Task: estimate the rev-vdW-DF2//r2SCAN+rVV10 result for the reaction GeCl4(g) → GeCl3* + Cl* (dissociative adsorption; GeCl3 goes to the Ge rest atom and Cl to the Ge adatom) at an adatom and the nearest rest atom (bare Ge and bare Ge) on clean Ge(111)-(2×2) with adatoms (surface cell area 1.66 nm²) (remark: not checked against measurements).
Answer: adsorption energy of the reactant before it reacts (negative values mean binding) -0.50 eV and reaction energy with the separated reactants as the zero of energy, to the product -1.76 eV

Q: What does r2SCAN+rVV10 give for the ligand transfer O* + GeF4 → O-GeF3* + F*, which hands F to a top Si atom (originally bonded to 4 O) on amorphous SiO₂ presenting 1.4 free OH per nm² (surface unit cell of 1.45 nm²) (remark: not checked against measurements; one patch of a glass that a learned potential made; the site is in a strained three-membered ring; the surface is metastable, as it has a lower form)?
A: The ΔE_ads before reaction (negative if bound) is -0.68 eV and the reaction energy with the separated reactants as the zero of energy is -2.14 eV.

Q: What does rev-vdW-DF2//r2SCAN+rVV10 give for the etch step (*Si)(*SiH)2Si• + CCl4(g) → (*Si)(*SiH)2SiCl + CCl3(g) (the dangling bond taking Cl from CCl4) on Si(110) with a single hydrogen atom chemisorbed on each first-layer silicon atom (1.25 nm² supercell) (remark: not checked against measurements)?
A: The ΔE_ads prior to reaction (< 0 when bound) is -0.36 eV, the reaction energy from separated reactants to separated products is -1.24 eV, the energy of reaction from infinitely separated reactants to surface-bound products prior to desorption is -1.54 eV and the desorption energy of the gas-phase product is 0.30 eV.

Task: estimate the HSE06-D3(BJ)//r2SCAN+rVV10 result for the etch step (*N)2(*NH)Si(NH2) + HF(g) → (*N)2(*NH)SiF + NH3(g) (HF replacing NH2, with a neighbouring group of the surface as the proton's relay) on Si₃N₄ (amorphous, surface NH₂: 4.3 nm⁻², surface NH: 4.3 nm⁻²) (four-coordinate Si site, Si-N = 1.71/1.71/1.81/1.85 Å in the initial state, 1.71 Å bond dissociates, 1.16 nm² periodic cell) (remark: not checked against measurements; a proton is already shared or passed in the adsorbed state; one patch of a glass that a learned potential made; one site of one small amorphous model; the surface is metastable, as it has a lower form).
Answer: ΔE_ads prior to reaction (< 0 when bound) -0.86 eV

Q: What does RPBE//r2SCAN+rVV10 give for the reaction O-H* + ZnEt2 → O-ZnEt* + C2H6 (first ligand exchange) on chlorinated α-Al2O3(0001), with 5.1 terminal Cl and 5.1 bridging OH per nm² (1.37 nm² cell) (remark: not checked against measurements)?
A: The adsorption energy of the reactant before it reacts (negative values mean binding) is 0.91 eV, the reaction energy from separated reactants to separated products is -0.23 eV, the E_rxn at the most stable site found (separated products vs. separated reactants) is -0.66 eV, the E_rxn with the gaseous product still adsorbed, relative to the separated reactants is -0.10 eV and the E_des of the gaseous product is -0.13 eV.

Task: estimate the r2SCAN+rVV10 result for the reaction O-SnBr3* + H2O → O-SnBr2(OH)* + HBr (co-reactant's ligand exchange; following O-H* + SnBr4 → O-SnBr3* + HBr; the grafted Sn is bonded to one O and one OH of the surface) on hydroxylated rutile SnO₂(110) at terminal and bridging OH coverages of 4.7 and 4.7 per nm² (surface cell area 1.29 nm²) (remark: not checked against measurements; sensitive to the slab's thickness).
Answer: adsorption energy of the reactant before it reacts (negative values mean binding) -0.71 eV, reaction energy from separated reactants to separated products 0.46 eV, E_rxn with the gaseous product still adsorbed, relative to the separated reactants 0.15 eV and E_des of the gaseous product 0.31 eV

Task: estimate the r2SCAN+rVV10 result for the etch step Cl2(g) → Cl (on a further Ge) + Cl (on a further Si), with the surface's Si-Ge parted (the first reaction of Cl2 near the Si-Ge dimer bond of (*Ge)2(*GeH)SiH) on Si₀.₅Ge₀.₅(100)(2×1) with one H per dimer atom (near the site: one Ge atom starts bonded to H at 1.54, Si at 2.40, Si at 2.41, Si at 2.44 Å, 1.22 nm² cell) (remark: not checked against measurements; one random arrangement of the alloy).
Answer: ΔE_ads before reaction (negative if bound) -0.25 eV and reaction energy with the separated reactants as the zero of energy -3.28 eV